Ag on In's site in bixbyite In2O3 (space group Ia-3) (on the In site with 6 O neighbours at a mean 2.19 Å, net spin 0 μB at charge 0 and 1 μB at charge -1) was studied in DD-r2SCAN (remark: the host also self-traps holes; such values missed their lab check), where its vertical transition energy for radiative hole capture, initial charge state -1 equals 1.23 eV and its E_opt (vertical), hole photoionization to the valence band from charge 0 equals 3.36 eV.

Within HISS, Si on C's site next to interstitial O in 4H-SiC (space group P63mc) (on the quasi-cubic site of C, net spin 1 μB at charge +1 and 0 μB at charge 0) (remark: one charge is never the lowest (negative U); such values missed their lab check) is found to have a vertical transition energy for radiative electron capture, initial charge state +1 of 1.37 eV, a vertical optical transition energy for electron ionization at q = 0 of 3.10 eV, a vertical transition energy for radiative hole capture, initial charge state 0 of 0.58 eV and an E_opt (vertical), hole photoionization to the valence band from charge +1 of 2.31 eV.

Li on Ga's site next to a vacancy of O in beta-Ga2O3 (space group C2/m) (on the Ga site with 4 O neighbours at a mean 1.84 Å and the O site with 3 Ga neighbours at a mean 1.91 Å, net spin 2 μB at charge +2 and 1 μB at charge +1) was studied in DD-r2SCAN (remark: the host also self-traps holes; such values missed their lab check), where its vertical transition energy for radiative hole capture, initial charge state +1 equals 0.11 eV and its E_opt (vertical), hole photoionization to the valence band from charge +2 equals 2.88 eV.

Within hybrid DFT (HSE06), the (Oᵢ–P_Si) defect complex in alpha-quartz SiO₂ (M_tot = 1 μ_B at q = 0, M_tot = 0 μ_B at q = -1, metastable state at q = -1) (remark: such energies were too low in their lab check) is found to have a vertical transition energy for radiative electron capture, initial charge state 0 of 2.35 eV, a vertical optical transition energy for electron ionization at q = -1 of 5.64 eV, a vertical transition energy for radiative hole capture, initial charge state -1 of 2.18 eV and an E_opt (vertical), hole photoionization to the valence band from charge 0 of 5.47 eV.

The (V_O–La_Zr) defect complex in ordered Hf₀.₅Zr₀.₅O₂ (space group Pc) (O site, CN = 1 Hf + 2 Zr, ⟨d⟩ = 2.11 Å, M = 0 μB (q = +1) and 1 μB (q = 0)) was studied in HISS (remark: such values missed their lab check), where its vertical transition energy for radiative electron capture, initial charge state +1 equals 0.72 eV and its vertical optical transition energy for electron ionization at q = 0 equals 3.12 eV.

Cd_Sn in tetragonal rutile SnO₂ (net magnetization 1 μB (q = -1), 0 μB (q = -2)) was studied in hybrid DFT (HSE06) (remark: such energies were too low in their lab check), where its vertical transition energy for radiative electron capture, initial charge state -1 equals 0.91 eV, its vertical optical transition energy for electron ionization at q = -2 equals 2.18 eV, its vertical transition energy for radiative hole capture, initial charge state -2 equals 0.68 eV and its E_opt (vertical), hole photoionization to the valence band from charge -1 equals 1.95 eV.

Ti on Al's site next to interstitial H in wurtzite AlN (space group P63mc) (net spin 1 μB at charge +1 and 0 μB at charge 0, in a metastable form at charge +1) was studied in HISS (remark: one charge is never the lowest (negative U); such values missed their lab check), where its vertical transition energy for radiative electron capture, initial charge state +1 equals 3.60 eV, its vertical optical transition energy for electron ionization at q = 0 equals 6.13 eV, its vertical transition energy for radiative hole capture, initial charge state 0 equals 0.49 eV and its E_opt (vertical), hole photoionization to the valence band from charge +1 equals 3.02 eV.

Within DD-r2SCAN, a vacancy of B in h-BN (space group P63/mmc) (net spin 1 μB at charge -2 and 0 μB at charge -3, in a metastable form at charge -3) (remark: an unsure charge correction; such values missed their lab check) is found to have a vertical transition energy for radiative electron capture, initial charge state -2 of 0.58 eV, a vertical optical transition energy for electron ionization at q = -3 of 1.79 eV, a vertical transition energy for radiative hole capture, initial charge state -3 of 4.95 eV and an E_opt (vertical), hole photoionization to the valence band from charge -2 of 6.15 eV.

Ge_Al in AlAs (net magnetization 0 μB (q = +1), 1 μB (q = 0)) was studied in DD-r2SCAN (remark: such values missed their lab check), where its vertical transition energy for radiative electron capture, initial charge state +1 equals 0.19 eV, its vertical optical transition energy for electron ionization at q = 0 equals 0.65 eV, its vertical transition energy for radiative hole capture, initial charge state 0 equals 1.70 eV and its E_opt (vertical), hole photoionization to the valence band from charge +1 equals 2.16 eV.

Bi_Y in cubic Y₂O₃ (Y site in a shell of 6 O, mean radius 2.28 Å, charge states 0 and -1 with net moments of 0 μB and 1 μB respectively) was studied in DD-r2SCAN (remark: one charge is never the lowest (negative U); the host also self-traps holes; such values missed their lab check), where its vertical transition energy for radiative hole capture, initial charge state -1 equals 4.00 eV and its E_opt (vertical), hole photoionization to the valence band from charge 0 equals 6.62 eV.

Within HISS, S_C in diamond (C) (net magnetization 1 μB (q = +1), 0 μB (q = 0)) (remark: such values missed their lab check) is found to have a vertical transition energy for radiative electron capture, initial charge state +1 of 1.07 eV, a vertical optical transition energy for electron ionization at q = 0 of 2.33 eV, a vertical transition energy for radiative hole capture, initial charge state 0 of 3.69 eV and an E_opt (vertical), hole photoionization to the valence band from charge +1 of 4.95 eV.

Tc_Mg in MgO (net magnetization 2 μB (q = +3), 3 μB (q = +2)) was studied in hybrid DFT (HSE06) (remark: such energies were too low in their lab check), where its vertical transition energy for radiative electron capture, initial charge state +3 equals 5.24 eV and its E_opt (vertical), hole photoionization to the valence band from charge +3 equals 1.30 eV.

Within DFT (r2SCAN), the (V_As–S_As) defect complex in GaAs (net magnetization 1 μB (q = +1), 0 μB (q = 0)) (remark: one charge is never the lowest (negative U); such energies were too low in their lab check) is found to have a vertical transition energy for radiative electron capture, initial charge state +1 of 0.49 eV and an E_opt (vertical), hole photoionization to the valence band from charge +1 of 0.47 eV.

Within HISS, N_O in anatase TiO₂ (M_tot = 0 μ_B at q = +1, M_tot = 1 μ_B at q = 0, metastable state at q = +1) (remark: one charge is never the lowest (negative U); a lower electronic state was found; such values missed their lab check) is found to have a vertical transition energy for radiative electron capture, initial charge state +1 of 2.28 eV.

Within hybrid DFT (HSE06), Ti on B's site in cubic BAs (space group F-43m) (net spin 1 μB at charge 0 and 2 μB at charge -1) (remark: such energies were too low in their lab check) is found to have a vertical transition energy for radiative electron capture, initial charge state 0 of 0.43 eV, a vertical optical transition energy for electron ionization at q = -1 of 0.49 eV, a vertical transition energy for radiative hole capture, initial charge state -1 of 1.33 eV and an E_opt (vertical), hole photoionization to the valence band from charge 0 of 1.39 eV.

The (Ti_Si–Mg_Si) defect complex in beta-Si₃N₄ (net magnetization 1 μB (q = -1), 0 μB (q = -2)) was studied in DFT (r2SCAN) (remark: such energies were too low in their lab check), where its vertical transition energy for radiative electron capture, initial charge state -1 equals 3.41 eV and its E_opt (vertical), hole photoionization to the valence band from charge -1 equals 1.58 eV.